Crystal	Case	Method	Remark	Result
(111)-oriented polar orthorhombic Hf<sub>0.5</sub>Zr<sub>0.5</sub>O<sub>2</sub> (space group Pca2_1) between short-circuited (0001)-oriented ruthenium electrodes	6 cation planes thick, ordered alloy, hcp Ru strained to fit the film, abrupt single-domain model, polarization counted from cubic fluorite, with La in place of all the outermost cations and 1/2 O removed for each outermost cation at its top interface, polarized away from the top interface	LDA on r2SCAN+rVV10 geometries	not checked against measurements	shift of the top interface's electron barrier from the stoichiometric interface's 0.61 eV
4H-SiC (P63mc) doped with 3.8×10²⁰ cm⁻³ Sb (0.781% of the Si sublattice)	periodic array of neutral dopants, site beside 4 C (hexagonal), at the undoped r2SCAN lattice, site symmetry 3m, no spin-orbit coupling	r²SCAN	not checked against measurements	calculated band gap of the undoped host 2.605 eV
the gas-phase dissociative ionization e⁻ + HfCl3(OSiMe3) → HfCl3⁺ + OSiMe3 + 2 e⁻	-	ωB97M-V//ωB97X-D3(BJ)	not checked against measurements	thermochemical threshold energy at 0 K 13.96 eV
non-crystalline Ta<sub>2</sub>O<sub>5</sub> with 4.7 surface OH groups per square nanometer	reaction [C2H5O]* + HfCl4 → Cl* + [C2H5O]HfCl3 at a full inhibitor layer of ethanol (bound by EtOH + OH* → C2H5O* + H2O; 4.7 per nm²), 1.27 nm² cell, gas at 10 Pa	transition-state theory on rev-vdW-DF2//r2SCAN+rVV10	not checked against measurements; in the adsorbed product the ligand only bridges to the surface; one patch of a glass that a learned potential made; the slab has a lower form; with estimated vibrations	Arrhenius activation energy of desorption of the gaseous product (250 °C) 0.98 eV; log10 of the rate constant of desorption of the gaseous product in s⁻¹ (250 °C) 9.8